single Ru adatom at a B-type step on Ru(0001) by transition-state theory on RPBE with PBEsol's prefactor (remark: the same calculation in r2SCAN+rVV10 missed its lab check on barriers; functionals disagree on its spin; the prefactor is assumed, and may be tenfold off) => exchange-mediated step-descent rate per path, 25 °C 900 s⁻¹, exchange-mediated step-descent rate per path, 100 °C 76000 s⁻¹, exchange-mediated step-descent rate per path, 250 °C 1.2e+07 s⁻¹, exchange-mediated step-descent rate per path, 400 °C 2e+08 s⁻¹
amorphous InGaZnO4 (cooled at 270 K/ps), O atom (neighbours Zn at 1.86 Å (which has 4 O), In at 2.08 Å (6 O), In at 2.08 Å (6 O)), defect-free, quenched sample 2, 1 eV broadening, energy scale calibrated to ZnO's measured peak by r2SCAN with a full core hole (remark: not checked against measurements; a learned potential made the glass) => X-ray absorption cross-section σ at O K-edge peak 1 of 2 0.98 Mb, absolute height of the 2nd of 2 peaks in the oxygen K-edge absorption spectrum 0.76 Mb
Σ37 (743)[-111] symmetric tilt grain boundary in diamond-cubic Si by DFT-PBEsol (remark: not checked against measurements; may depend on the cell's size) => E_GB 0.754 J/m2
Si-terminated fluorite CoSi2(111) / C11b MoSi2(110) junction, listed from the bottom up, matched at 4:3 surface cells, strained by up to 2.2%, close-packed rows parallel by DFT-r2SCAN (remark: this method missed its lab check; an idealized interface; a lower structure may exist) => work of adhesion between CoSi2 (bottom) and MoSi2 (top) 2.40 J/m2
clean (110)-oriented AlAs surface, reaction N (adatom) + As (top layer) → N (top layer) + As (adatom) (an adatom's exchange into the top layer), 1.36 nm² cell by r2SCAN+rVV10 (remark: not checked against measurements) => reaction energy (ΔE_rxn) -1.21 eV, E_rxn to the product, at the best site located -1.41 eV
the gas-phase protolysis Ru(EtCp)(dmpd) + HI → Ru(EtCp)I + Hdmpd, Hdmpd: 2,4-dimethyl-1,3-pentadiene, dmpd: 2,4-dimethylpentadienyl by ωB97X-D3(BJ) => entropy change at 298 K and 1 bar from the separated reactants to the singlet activated complex of step 2 of 2 -154.1 J/(mol K), ZPE contribution to ΔH‡ referenced to infinitely separated reactants (singlet channel, step 2 of 2) 15.3 kJ mol⁻¹
gas-phase dissociation tBuSH → CH3C(CH2)(CH3)SH + H, parent molecule: tert-butanethiol by CCSD(T)//ωB97X-D3(BJ) (remark: not checked against measurements) => bond cleavage energy at 0 K 4.28 eV
single Ti atom on freestanding h-BN monolayer with a 21.8° tilt grain boundary of pentagon-heptagon (5-7) pairs containing B-B bonds by rev-vdW-DF2 on r2SCAN+rVV10 geometries (remark: the same calculation in r2SCAN+rVV10 missed its lab check) => binding strength at the deepest site, measured from the isolated atom (positive if bound) 1.51 eV, energy at the penetration transition state, referenced to the free atom 0.51 eV, ΔE at the most stable site, relative to an adatom on the defect-free sheet -0.60 eV, transition-state energy for passing through the sheet, relative to an adatom on the pristine sheet 1.42 eV
gas-phase dissociative electron attachment e⁻ + Bi(vinyl)3 → Bi(vinyl)2⁻ + C2H3 by PBE0-D3(BJ)//ωB97X-D3(BJ) (remark: not checked against measurements) => thermochemical onset at 0 K 1.08 eV
N_O defect in a-In-Ga-Zn-O with a cation ratio of In:Ga:Zn = 2:1:2, at an O site originally bonded to Zn at 1.96 Å, In at 2.10 Å, In at 2.18 Å, In at 2.33 Å by DD-PBE0 (remark: a learned potential made the glass; not checked against measurements, and a related check on crystals missed; a single hole may be bound too weakly; one site in one model; may include the glass's own relaxation; includes a lasting rearrangement of the glass) => charge-state transition level (+/0) under the CBM 0.47 eV, charge-state transition level (+/0) referenced to the VBM 2.77 eV
Cr adatom on free-standing 1H-MoSe2 monolayer with a MoSe_6 vacancy, one Mo removed with all six nearest Se by RPBE on r2SCAN+rVV10 geometries (remark: the same calculation in r2SCAN+rVV10 missed its lab check; the empty opening is metastable; a lower state that displaces an atom of the sheet isn't counted) => binding strength at the deepest site, measured from the isolated atom (positive if bound) 4.33 eV, ΔE at the most stable site, relative to an adatom on the defect-free sheet -3.68 eV
gaseous ZnBrI, name: bromoiodozinc by ωB97M-V//ωB97X-D3(BJ) => Zn(4s) character of the attached electron's orbital at the anion's equilibrium geometry 52 %, I(5p) character of the attached electron's orbital at the anion's equilibrium geometry 18 %, Br(4p) character of the attached electron's orbital at the anion's equilibrium geometry 13 %, excess-electron MO fraction outside the free atoms' occupied AO shells (optimized anion) 15 %, r_rms (added-electron orbital, anion at its optimized geometry) 2.3 Å
gas-phase reaction Be(OtBu)2 → Be(OH)(OtBu) + Me2C=CH2 by transition-state theory on r2SCAN-D4//PBE0-D3(BJ) (remark: not checked against measurements) => log10 of the high-pressure-limit rate constant in s⁻¹ at 200 °C -12.3, log10 of the high-pressure-limit rate constant in s⁻¹ at 300 °C -7.7, log10 of the high-pressure-limit rate constant in s⁻¹ at 400 °C -4.4
rhombohedral YOF (space group R-3m), interstitial C by G₀W₀@r2SCAN + r2SCAN relaxation energies (remark: a lower state may be missing; an unsure finite-size correction; the host's gap may be too narrow; not converged with the cell's size; not checked against measurements) => charge-state transition level (4+/2+) referenced to the VBM 2.98 eV
Ge–Si scission by OH⁻(aq) in SiGe underneath its native oxide (cluster model: Ge(OSiH3)3-SiH3), 3 further explicit waters, etchant at 1 mol/L, associative path by PBE0-D3(BJ)/SMD//B3LYP-D4 (remark: this method missed its lab check; the change with temperature is unreliable; ωB97M-V's barriers for Ge and SiGe are far above those from measured etch rates) => log10 k (Eyring, per bond, k in s⁻¹, 80 °C, 1 M etchant) -2.7
•Si≡O3 defect near the interface of SiO2 on Si-strained Si0.75Ge0.25(001), 3.6 Å into the amorphous SiO2 from interface 2, total charge 0, reaction: Si-F + H2O → Si-OH + HF by r2SCAN + harmonic transition-state theory (remark: one path at one site in one model; only H's modes are counted; no tunnelling; not checked against measurements) => H/D KIE for the forward step at 125 °C 3.8, H/D KIE for the forward step at 400 °C 2.4